First-principles data

DFT (r2SCAN) predicts that rhombohedral Bi2(CN2)3 [R-3c] has a computed E_gap of 2.37 eV.

DFT (r2SCAN) predicts that orthorhombic LaPt [Pnma] has a net spin moment of 0.00 μ_B/atom.

Boltzmann equation in PET-OMAD (on a structure that the potential relaxed and DFT didn't) predicts that monoclinic bismuth tantalate [C2/c] (temperature: 300) has a directionally averaged lattice contribution to the thermal conductivity at 300 K (MLFF + BTE) of 3.90 W/m-K, a lattice thermal conductivity (LTC) along the highest-LTC direction, MLFF-based BTE, 300 K of 5.00 W/m-K, a min. principal κ_L (300 K, BTE, MLIP) of 3.00 W/m-K, a ratio of largest to smallest principal lattice thermal conductivity at 300 K from the phonon Boltzmann equation with a machine-learnt potential of 1.65, an average isotopically pure lattice thermal conductivity at 300 K (BTE, machine-learning potential) of 3.90 W/m-K and an average phonon broadening relative to mode frequency at 300 K from the BTE with a machine-learning force field of 3.7 %.

DFT (r2SCAN) gives Ca2BN2Cl [R-3m] (gap: own, wavelength: 589, thickness: 500) a birefringence at 589 nm of 0.188 and an Abbe number of 25.5.